Computed values

crystal  space group  method  formation energy from the elements [eV/atom]  lab value
ZrV2O7  Pa-3  HSE06 hybrid DFT  -2.80  -
AsTeI  #62  r²SCAN+D4  -0.12  -
SrAg5  P6/mmm  r2SCAN meta-GGA  -0.18  -
Tc2RuP4  C2/m  r2SCAN meta-GGA  -0.64  -
Nb$_5$SeS  #107  r2SCAN meta-GGA  -0.59  -
Ge2C  P42/ncm  r2SCAN meta-GGA  0.40  -
Li$_2$Pt$_2$H$_3$  #65  r2SCAN meta-GGA  -0.47  -
Mg$_2$Pt$_2$B  #127  DFT (PBEsol)  -0.46  -
SrSn$_2$Se$_4$  #40  r²SCAN+rVV10  -0.98  -
MnSi  #123  r2SCAN meta-GGA  -0.17  MnSi (P213): formation enthalpy -14.48 kcal/mol, or -0.314 eV/atom (298 K)
Zr$_6$Ti$_4$Sb$_7$  #162  r2SCAN meta-GGA  -0.72  -
LiZnAl$_2$  #123  DFT (PBEsol)  -0.10  -